Computed values

formula	system	theory	remark	result
F₂ on chlorinated m-HfO₂(1̄11) with 2.3 on-top and 6.9 bridge-bonded Cl per nm²	intact molecule, surface coverage 0.76 nm^-2	r2SCAN+rVV10	at best metastable, as a reacted form is lower in r2SCAN+rVV10	length of the shortest adsorbate-to-surface F-Cl bond 2.27 Å; largest F-F bond length change upon adsorption 0.142 Å
a-Si₃N₄ with an areal density of 4.3 per nm² for NH₂ and 4.3 per nm² for NH	reaction Mo(CO)6 → Mo(CO)5* + CO at a full inhibitor layer of trichloro(propyl)silane (bound by Si(nPr)Cl3 + H* → SiC3H7Cl2* + HCl; 2.6 per nm²), cell footprint 1.16 nm², gas pressure set to 10 Pa	transition-state theory on HSE06-D3(BJ)//r2SCAN+rVV10	not checked against measurements; its edge-sharing tetrahedra may be unusually reactive; one patch of a glass that a learned potential made; the slab has a lower form; with estimated vibrations	log10 of the site-normalized net reaction rate in s⁻¹ at 150 °C, with competing channels neglected -22.9; log10 of the site-normalized net reaction rate in s⁻¹ at 250 °C, with competing channels neglected -18.6; log10 of the site-normalized net reaction rate in s⁻¹ at 350 °C, with competing channels neglected -15.6
3-hexyne adsorbed on bare Mo(110)	intact molecule, surface coverage 0.89 nm^-2	r2SCAN+rVV10 in VASP	this method missed its lab check	Ead (negative values indicate attraction to the surface) -4.53 eV
splitting of chemisorbed CHC into adsorbed C2 and a hydrogen adatom on Si-terminated Mo₅Si₃(110)	-	harmonic transition-state theory on rev-vdW-DF2	this method missed its lab check on barriers; the barrier may be far too high, as the path may not begin at the reactant's lowest pose	decadic logarithm of the forward rate coefficient in s⁻¹ at 200 °C -3.3; decadic logarithm of the forward rate coefficient in s⁻¹ at 300 °C -0.5; decadic logarithm of the forward rate coefficient in s⁻¹ at 400 °C 1.4; 300 °C reverse rate constant per site at unit coverages, log10(k/s⁻¹) 6.6